## Hg5Se4Te [I-4m2], +0.5% uniaxial strain along [100]
PBEsol results
V/N: 30 Å³ per atom

## Zn₃Ag [P6̄m2], +3.6% biaxial strain in the (0001) plane
optB88-vdW results
average in-plane normal stress (+ tensile, − compressive): 2.942 GPa

## half-Heusler yttrium platinum antimonide, -1% biaxial strain in the (001) plane
LDA results
remark: doubtful: the gap is so narrow that the bands may be inverted
me*: 0.04 m_e

## Ho₃LaN₄ [Pm3̄m]
PBEsol results
density: 9.482 g/cc
average distance from each atom to its closest neighbor: 2.472 Å
a-axis lattice constant: 4.943 Å
average distance from the La site to its 6 nearest neighbors: 2.472 Å

## Ru₂NbSr₃O₉ [Cmmm], -2% biaxial strain in the (001) plane
PBE results
longest O–X distance (X = first-shell neighbor): 2.032 Å
lattice strain Δd/d0 of the (001) planes: 1.499 %

## AlNaTe₂ [I4/mcm], +4.5% uniaxial strain along [100], other dimensions held
PBEsol results
me*: 0.29 m_e

## cubic Laves phase Pd₂Sr [Fd3̄m]
PBEsol results
density: 8.472 g/cc
average distance from each atom to its closest neighbor: 2.909 Å
a-axis lattice constant: 7.781 Å
average distance from the Pd site to its 6 nearest neighbors: 2.751 Å
lab value: density = 8.474 g/cm³ (Cu2Mg type (C15)), a = 7.8 Å (Cu2Mg type (C15), X-ray diffraction)

## iron selenide (FeSe) [P4/nmm]
rev-vdW-DF2 results
remark: not the ground state; doubtful
N(E) within ~0.2 eV of EF: 0.766 states/eV per atom
avg. Fermi velocity vF: 2.423 10⁵ m/s